Computed values

rhombohedral Cd2SeTe [R3m], uniaxial strain ∥ [0001]: +1% by bond-order (force field) => E_strained − E_unstrained 0.549 meV atom⁻¹, uniaxial tensile stress (negative in compression) 0.574 GPa
CsPSSe2 [Immm], -0.8% uniaxial strain along [100] by DFT (PBEsol) => E_strained − E_unstrained 0.201 meV atom⁻¹, uniaxial tensile stress (negative in compression) -0.251 GPa
PbTe [P63/mmc], -1.2% biaxial strain in the (11-20) plane by MACE-MPA-0 (machine-learned potential) => E_strained − E_unstrained 1.956 meV atom⁻¹, mean biaxial stress (tension positive) -0.727 GPa
CuGa2AsS2 [I-4m2], -1% uniaxial strain along [100] by DFT (PBEsol) => E_strained − E_unstrained 0.681 meV atom⁻¹, uniaxial tensile stress (negative in compression) -1.109 GPa